Simulation summary

compound	system	functional	remark	result
amorphous Ga2O3	O atom (neighbours Ga at 1.86 Å (which has 4 O), Ga at 1.87 Å (4 O), Ga at 1.92 Å (4 O); 2.36 Å from the defect) at an O vacancy (charge 0; the missing O was bonded to 3 Ga; nearest metals Ga at 1.6 Å, Ga at 1.8 Å, Ga at 2.1 Å, Ga at 3.1 Å and Ga at 3.3 Å), broadened by 1 eV, energy scale aligned to the experimental peak of ZnO	LAK with a full core hole on r²SCAN geometries	such values missed their lab check; a learned potential made the glass	O K-edge absorption onset at a cross section of 0.25 Mb 532.17 eV; intensity-weighted mean energy of the O K-edge absorption (528–548 eV) 538.89 eV; photon energy of the 1st of 4 absorption maxima at the oxygen K edge 533.2 eV; O K-edge NEXAFS peak energy (2nd peak out of 4) 537.0 eV; hν at O K-edge XAS peak 3 of 4 539.9 eV; O K-edge NEXAFS peak position (4th of 4) 542.9 eV
amorphous oxide with a metal composition of In:Ga:Zn = 1:4:1	O atom (neighbours Ga at 1.86 Å (which has 4 O), Ga at 1.96 Å (3 O), In at 2.14 Å (6 O); 2.28 Å from the defect) at an O vacancy (charge 0; the missing O was bonded to 3 Ga; nearest metals Ga at 1.2 Å, Ga at 1.7 Å, Ga at 3.0 Å, Zn at 3.1 Å and Ga at 3.5 Å), broadened by 1 eV, energy scale aligned to the experimental peak of ZnO	r²SCAN with half a core hole	such values missed their lab check; a learned potential made the glass	O K-edge absorption onset at a cross section of 0.25 Mb 532.27 eV; intensity-weighted mean energy of the O K-edge absorption (528–548 eV) 538.73 eV; photon energy of the 1st of 3 absorption maxima at the oxygen K edge 534.2 eV; O K-edge NEXAFS peak energy (2nd peak out of 3) 538.5 eV; hν at O K-edge XAS peak 3 of 3 545.5 eV
InGaZnO4 in a low-density amorphous state at 4.75 g/cm³	O atom (neighbours In at 2.07 Å (which has 5 O), In at 2.12 Å (5 O), In at 2.16 Å (5 O)), quenched sample no. 8, free of defects, convolved with a 1 eV broadening function, energies calibrated on the observed peak of ZnO	r²SCAN with half a core hole	such values missed their lab check; a learned potential made the glass	O K-edge absorption onset at a cross section of 0.25 Mb 531.26 eV; intensity-weighted mean energy of the O K-edge absorption (528–548 eV) 538.36 eV; photon energy of the 1st of 3 absorption maxima at the oxygen K edge 533.0 eV; O K-edge NEXAFS peak energy (2nd peak out of 3) 534.9 eV; hν at O K-edge XAS peak 3 of 3 538.7 eV
amorphous In-Ga-Zn oxide (In:Ga:Zn = 1:2:1)	O atom (neighbours Ga at 1.82 Å (which has 4 O), In at 2.12 Å (6 O), In at 2.19 Å (5 O)), defect-free, quenched sample 8, 1 eV broadening, energy scale calibrated to ZnO's measured peak	LAK with a full core hole on r²SCAN geometries	such values missed their lab check; a learned potential made the glass	O K-edge absorption onset at a cross section of 0.25 Mb 531.97 eV; intensity-weighted mean energy of the O K-edge absorption (528–548 eV) 538.46 eV; photon energy of the 1st of 3 absorption maxima at the oxygen K edge 533.8 eV; O K-edge NEXAFS peak energy (2nd peak out of 3) 536.6 eV; hν at O K-edge XAS peak 3 of 3 545.3 eV
non-crystalline In-Zn oxide of metal composition In:Zn = 1:1	O atom (of a hydroxyl; neighbours Zn at 2.06 Å (which has 5 O), Zn at 2.14 Å (6 O), In at 2.18 Å (6 O); H at 0.972 Å; 0.97 Å from the defect) at interstitial H (charge +1; as a hydroxyl; nearest metals Zn at 2.5 Å, Zn at 2.5 Å, Zn at 2.5 Å, In at 2.7 Å and In at 2.8 Å), broadened by 1 eV, energy scale aligned to the experimental peak of ZnO	LAK with a full core hole on r²SCAN geometries	such values missed their lab check; a learned potential made the glass; includes a lasting rearrangement of the glass	O K-edge absorption onset at a cross section of 0.25 Mb 533.62 eV; intensity-weighted mean energy of the O K-edge absorption (528–548 eV) 539.48 eV; position of the only O K-edge absorption peak 537.0 eV
non-crystalline In-Ga oxide of metal composition In:Ga = 1:2	O atom (neighbours Ga at 1.89 Å (which has 5 O), Ga at 1.91 Å (5 O), In at 2.20 Å (6 O)), quenched sample no. 3, free of defects, convolved with a 1 eV broadening function, energies calibrated on the observed peak of ZnO	r²SCAN with half a core hole	such values missed their lab check; a learned potential made the glass	O K-edge absorption onset at a cross section of 0.25 Mb 532.26 eV; intensity-weighted mean energy of the O K-edge absorption (528–548 eV) 539.11 eV; photon energy of the 1st of 4 absorption maxima at the oxygen K edge 534.2 eV; O K-edge NEXAFS peak energy (2nd peak out of 4) 537.2 eV; hν at O K-edge XAS peak 3 of 4 539.6 eV; O K-edge NEXAFS peak position (4th of 4) 546.2 eV
amorphous oxide with a metal composition of In:Ga:Zn = 3:1:2	O atom (neighbours Ga at 1.90 Å (which has 5 O), Zn at 1.99 Å (4 O), Zn at 2.08 Å (5 O), In at 2.48 Å (6 O)), quenched sample no. 5, free of defects, convolved with a 1 eV broadening function, energies calibrated on the observed peak of ZnO	LAK with a full core hole on r²SCAN geometries	such values missed their lab check; a learned potential made the glass	O K-edge absorption onset at a cross section of 0.25 Mb 532.17 eV; intensity-weighted mean energy of the O K-edge absorption (528–548 eV) 538.57 eV; photon energy of the 1st of 2 absorption maxima at the oxygen K edge 534.2 eV; O K-edge NEXAFS peak energy (2nd peak out of 2) 536.8 eV
non-crystalline In-Zn oxide of metal composition In:Zn = 1:2	O atom (neighbours Zn at 1.96 Å (which has 4 O), Zn at 2.00 Å (4 O), Zn at 2.04 Å (4 O), In at 2.30 Å (6 O)), quenched sample no. 2, free of defects, convolved with a 1 eV broadening function, energies calibrated on the observed peak of ZnO	r²SCAN with a full core hole	such values missed their lab check; a learned potential made the glass	O K-edge absorption onset at a cross section of 0.25 Mb 531.80 eV; intensity-weighted mean energy of the O K-edge absorption (528–548 eV) 538.05 eV; photon energy of the 1st of 4 absorption maxima at the oxygen K edge 534.1 eV; O K-edge NEXAFS peak energy (2nd peak out of 4) 536.6 eV; hν at O K-edge XAS peak 3 of 4 539.7 eV; O K-edge NEXAFS peak position (4th of 4) 543.4 eV
amorphous oxide with a metal composition of In:Ga:Zn = 5:1:3	O atom (neighbours Zn at 2.08 Å (which has 4 O), In at 2.17 Å (6 O), In at 2.18 Å (6 O), In at 2.29 Å (5 O)), quenched sample no. 5, free of defects, convolved with a 1 eV broadening function, energies calibrated on the observed peak of ZnO	LAK with a full core hole on r²SCAN geometries	such values missed their lab check; a learned potential made the glass	O K-edge absorption onset at a cross section of 0.25 Mb 531.33 eV; intensity-weighted mean energy of the O K-edge absorption (528–548 eV) 538.21 eV; photon energy of the 1st of 4 absorption maxima at the oxygen K edge 532.9 eV; O K-edge NEXAFS peak energy (2nd peak out of 4) 537.8 eV; hν at O K-edge XAS peak 3 of 4 541.1 eV; O K-edge NEXAFS peak position (4th of 4) 544.8 eV
amorphous Ga-Zn oxide (Ga:Zn = 5:1)	O atom (neighbours Ga at 1.82 Å (which has 5 O), Zn at 1.89 Å (4 O), Zn at 1.99 Å (3 O); 2.48 Å from the defect) at an O vacancy (charge 0; the missing O was bonded to 2 Ga and 2 Zn; nearest metals Zn at 1.6 Å, Ga at 1.6 Å, Zn at 2.2 Å, Ga at 2.3 Å and Ga at 3.2 Å), 1 eV broadening, energy scale calibrated to ZnO's measured peak	r²SCAN with half a core hole	such values missed their lab check; a learned potential made the glass	O K-edge absorption onset at a cross section of 0.25 Mb 532.31 eV; intensity-weighted mean energy of the O K-edge absorption (528–548 eV) 539.03 eV; photon energy of the 1st of 3 absorption maxima at the oxygen K edge 536.1 eV; O K-edge NEXAFS peak energy (2nd peak out of 3) 541.8 eV; hν at O K-edge XAS peak 3 of 3 544.6 eV
amorphous In-Zn oxide (In:Zn = 2:1)	O atom (neighbours Zn at 2.03 Å (which has 4 O), Zn at 2.10 Å (5 O), In at 2.10 Å (5 O), In at 2.10 Å (6 O)), defect-free, quenched sample 1, 1 eV broadening, energy scale calibrated to ZnO's measured peak	r²SCAN with half a core hole	such values missed their lab check; a learned potential made the glass	O K-edge absorption onset at a cross section of 0.25 Mb 531.08 eV; intensity-weighted mean energy of the O K-edge absorption (528–548 eV) 538.86 eV; photon energy of the 1st of 3 absorption maxima at the oxygen K edge 533.2 eV; O K-edge NEXAFS peak energy (2nd peak out of 3) 538.4 eV; hν at O K-edge XAS peak 3 of 3 541.1 eV
non-crystalline In-Ga oxide of metal composition In:Ga = 2:1	O atom (neighbours Ga at 1.98 Å (which has 5 O), In at 2.11 Å (6 O), In at 2.16 Å (6 O), In at 2.19 Å (6 O)), quenched sample no. 5, free of defects, convolved with a 1 eV broadening function, energies calibrated on the observed peak of ZnO	r²SCAN with a full core hole	such values missed their lab check; a learned potential made the glass	O K-edge absorption onset at a cross section of 0.25 Mb 532.33 eV; intensity-weighted mean energy of the O K-edge absorption (528–548 eV) 538.51 eV; photon energy of the 1st of 3 absorption maxima at the oxygen K edge 534.2 eV; O K-edge NEXAFS peak energy (2nd peak out of 3) 538.4 eV; hν at O K-edge XAS peak 3 of 3 540.3 eV